Calculated properties

r2SCAN+D4 gives a neutral missing phosphorus atom (VP) (site 5 of 7) in Ga6Al2NP7 [Pm, No. 6] (32-atom supercell, elemental reference states) a defect formation enthalpy ΔHf of 3.56 eV. PET-OMAD-S (machine-learned potential) predicts that a neutral Sb vacancy in Y5Sb3 [P63/mcm] (32-atom cell, Sb-rich) has a defect formation enthalpy ΔHf of 3.89 eV. MACE-MPA-0+D3(BJ) (machine-learned potential) predicts that a neutral missing oxygen atom (VO) (site 6 of 6) in MgCdZn4O6 [Pm, No. 6] (24-atom supercell, elemental reference states) has a defect formation enthalpy ΔHf of 3.75 eV. PBEsol+D3(BJ) predicts that a neutral gallium-on-arsenic antisite defect (GaAs) in CuPt-ordered GaP0.5As0.5 (28-atom supercell, elemental reference states) has a defect formation enthalpy ΔHf of 2.23 eV. r²SCAN gives a neutral ruthenium-on-rhodium antisite defect (RuRh) (site 1 of 2) in RuRh3Al4 [Pmmm, No. 47] (32-atom supercell, elemental reference states) a defect formation enthalpy ΔHf of 0.72 eV. r2SCAN+rVV10 gives a neutral scandium-on-ruthenium antisite defect (ScRu) in K2ScRuO6 [Fm-3m, No. 225] (40-atom supercell, elemental reference states) a defect formation enthalpy ΔHf of -0.70 eV. r2SCAN+rVV10 gives a neutral missing palladium atom (VPd) (next to 4 Nb and 8 Pd) in NbPd6Zn [P4/mmm, No. 123] (32-atom supercell, elemental reference states) a defect formation enthalpy ΔHf of 2.02 eV. PBEsol+D3(BJ) predicts that a neutral missing arsenic atom (VAs) (site 4 of 5) in GaAl5PAs5 [Pmm2, No. 25] (24-atom supercell, elemental reference states) (remark: doubtful: it includes the strain energy of another functional's geometry) has a defect formation enthalpy ΔHf of 3.84 eV. GGA-PBEsol gives a neutral missing carbon atom (VC) (site 1 of 5) in ordered Ta0.5Nb0.5C [P-1, No. 2] (32-atom supercell, elemental reference states) a defect formation enthalpy ΔHf of 0.44 eV. r²SCAN gives a neutral missing selenium atom (VSe) (next to 3 Sn) in TaSn3S4Se4 [P2/m, No. 10] (24-atom supercell, elemental reference states) (remark: doubtful: it includes the strain energy of another functional's geometry) a defect formation enthalpy ΔHf of 1.77 eV. r2SCAN+rVV10 predicts that a neutral magnesium interstitial (Mg_i) in MgPb2SnTe4 [P2/m, No. 10] (32-atom supercell, elemental reference states) (remark: doubtful: it includes the strain energy of another functional's geometry) has a defect formation enthalpy ΔHf of 1.07 eV. GGA-PBEsol gives a neutral missing selenium atom (VSe) (site 3 of 5) in a sheet of ordered PtS0.75Se1.25 (36-atom supercell, elemental reference states) a defect formation enthalpy ΔHf of 2.05 eV. GGA-PBEsol predicts that a neutral Cu vacancy (site 4 of 7) in Pd2Cu13 [P-1] (30-atom cell, Cu-rich) has a defect formation enthalpy ΔHf of 1.28 eV. vdW-DF2 predicts that a neutral missing mercury atom (VHg) (site 2 of 3) in HgZnSSe [Cm, No. 8] (48-atom supercell, elemental reference states) (remark: doubtful: it includes the strain energy of another functional's geometry) has a defect formation enthalpy ΔHf of -0.90 eV. r2SCAN+D3(BJ)-ATM predicts that a neutral missing bismuth atom (VBi) in BiGaO3 [Cm, No. 8] (30-atom supercell, elemental reference states) has a defect formation enthalpy ΔHf of 6.38 eV. OFR2 gives a neutral gold-on-zirconium antisite defect (AuZr) in Zr3RhNiAuZn3 [P3, No. 143] (27-atom supercell, elemental reference states) (remark: doubtful: it includes the strain energy of another functional's geometry) a defect formation enthalpy ΔHf of 1.64 eV. MACE-MPA-0 (machine-learned potential) gives a neutral rubidium-on-gold antisite defect (RbAu) in Rb3K2AuBi2 [R-3m, No. 166] (32-atom supercell, elemental reference states) a defect formation enthalpy ΔHf of 1.82 eV. vdW-DF3-opt2 predicts that a neutral missing sulfur atom (VS) (site 1 of 4) in Cd5ZnS4Se2 [P3m1, No. 156] (36-atom supercell, elemental reference states) (remark: doubtful: it includes the strain energy of another functional's geometry) has a defect formation enthalpy ΔHf of 2.83 eV. HSE06 gives a neutral missing oxygen atom (VO) (site 1 of 3) in CaRuBi2O8 [P2/m, No. 10] (24-atom supercell, elemental reference states) (remark: doubtful: it includes the strain energy of another functional's geometry) a defect formation enthalpy ΔHf of 0.42 eV. GAM predicts that a neutral Pd-on-Sb antisite (9-fold site) in SrPd6Sb4 [P-6m2] (33-atom cell, from the pure elements) has a defect formation enthalpy ΔHf of 1.49 eV. r²SCAN gives a neutral phosphorus interstitial (P_i) in InGa6P7 [Imm2, No. 44] (28-atom supercell, elemental reference states) a defect formation enthalpy ΔHf of 3.60 eV. MACE-MPA-0+D3(BJ) (machine-learned potential) gives a neutral Al vacancy in CuAlSe2 [P42/m] (32-atom cell, from the pure elements) (remark: doubtful: the cell, or its vacuum, may be too small for this result) a defect formation enthalpy ΔHf of 1.82 eV. HSE06 predicts that a neutral cobalt-on-aluminum antisite defect (CoAl) (next to 6 Al, 4 Ni and 4 Ru) in Ru3CoNi2Al6 [Amm2, No. 38] (24-atom supercell, elemental reference states) (remark: doubtful: it includes the strain energy of another functional's geometry) has a defect formation enthalpy ΔHf of 1.49 eV. PET-MAD-S 1.6 (machine-learned potential) gives a neutral Zr vacancy (site 1 of 3) in Zr5Ag [P4/mmm] (24-atom cell, Ag-rich) a defect formation enthalpy ΔHf of 1.79 eV. HSE06 predicts that a neutral sulfur-on-silver antisite defect (SAg) in AgMnTiS4 [Imma, No. 74] (28-atom supercell, elemental reference states) (remark: doubtful: it includes the strain energy of another functional's geometry) has a defect formation enthalpy ΔHf of 1.67 eV. PET-MAD-S 1.6 (machine-learned potential) predicts that a neutral missing tantalum atom (VTa) in Ta2Pd9Au [P4/mmm, No. 123] (24-atom supercell, elemental reference states) has a defect formation enthalpy ΔHf of 2.23 eV. r²SCAN predicts that a neutral Pt vacancy in Pt2Pd5 [C2/m] (28-atom cell, Pd-rich) has a defect formation enthalpy ΔHf of 1.19 eV. HSE06 gives a neutral missing silicon atom (VSi) (site 4 of 5) in ordered RuGe0.125Si0.875 [P4/mmm, No. 123] (32-atom supercell, elemental reference states) (remark: doubtful: it includes the strain energy of another functional's geometry) a defect formation enthalpy ΔHf of 1.72 eV. GGA-PBEsol gives a neutral missing tantalum atom (VTa) in TaTi2Si3 [P2/m, No. 10] (36-atom supercell, elemental reference states) a defect formation enthalpy ΔHf of 1.72 eV. r²SCAN predicts that a neutral Pt-on-Cu antisite (next to 3 Al, 6 Cu and 3 Pt) in PtCu3Al [R3m] (35-atom cell, from the pure elements) has a defect formation enthalpy ΔHf of -1.03 eV. GGA-PBEsol predicts that a neutral As vacancy (site 1 of 2) in GaAl2N2As [P1] (24-atom cell, from the pure elements) has a defect formation enthalpy ΔHf of 1.05 eV. r2SCAN+rVV10 predicts that a neutral In vacancy in InAlI4 [P21/m] (24-atom cell, from the pure elements) has a defect formation enthalpy ΔHf of 1.34 eV.